DFT results

crystal	space group	method	computed band gap [eV]
Be8CrSi7As12P4	P1, triclinic	r²SCAN	0.93
TiHfN	Imma, orthorhombic	r²SCAN	0.00
CuGeAsS	Pmn2_1, orthorhombic	HSE06	0.91
chalcopyrite AlLiTe2	-	HSE06	3.12
InY5Te4	Immm, orthorhombic	r2SCAN+rVV10	0.00
stannite SnBeCu2Se4	-	HSE06	0.62
Ba24Cr7O48S	Cm, monoclinic	HSE06	1.86
orthorhombic perovskite ZrCaS3	-	DD-r2SCANH with spin-orbit coupling	2.17
Ba7PbO16	I4mm, tetragonal	PBE0	4.82
BaTe2F10	C2/c, monoclinic	HSE06	6.56
ZnCuAgGeTe4	I-4, tetragonal	HSE06	0.36
WMn3O6	R-3, rhombohedral	HSE06	3.04